Calculated properties

The reaction RuCpEt(CO)2 → Ru(C5H5)(CO)2* + Et* (RuCpEt(CO)2 = dicarbonyl(cyclopentadienyl)(ethyl)ruthenium) at a full inhibitor layer of acetic acid (bound by AcOH → C2H3O2* + ½ H2; 5.6 per nm²), less one molecule per cell, on clean TiN(100) (1.78 nm² supercell) was studied in rev-vdW-DF2//r2SCAN+rVV10 (remark: not checked against measurements), where its apparent barrier (transition state vs. separated reactants) equals 0.78 eV, its activation barrier from the adsorbed state equals 1.82 eV, its ΔE‡ shift of the TS level by the inhibitor (inhibited − uninhibited, best site on each) equals 0.84 eV and its energy of the adsorbed products relative to the separated reactants equals 0.02 eV.
Within rev-vdW-DF2//r2SCAN+rVV10, the reaction HfCp(NMe2)3 → C11H22HfN3* + H* (by C-H scission; HfCp(NMe2)3 = (cyclopentadienyl)tris(dimethylamido)hafnium) at a full inhibitor layer of benzenethiol (bound by PhSH → C6H5S* + ½ H2; 2.0 per nm²), less one molecule per cell, on clean (110) surface of tungsten (1.48 nm² supercell) (remark: not checked against measurements) is found to have an apparent barrier (transition state vs. separated reactants) of -1.49 eV, an activation barrier from the adsorbed state of 0.51 eV, a ΔE‡ shift of the TS level by the inhibitor (inhibited − uninhibited, best site on each) of 1.18 eV and an energy of the adsorbed products relative to the separated reactants of -2.65 eV.